First-principles data

formula; system; functional; remark; ΔH(298 K) relative to separated reactants [kJ mol⁻¹]
reactant complex of the gas-phase protolysis Hf(N(CH3)2)3Cp + CH3OH → Hf(N(CH3)2)3(CH3O) + CpH; S = 0; ωB97M-V//ωB97X-D3(BJ); not checked against measurements; -31.0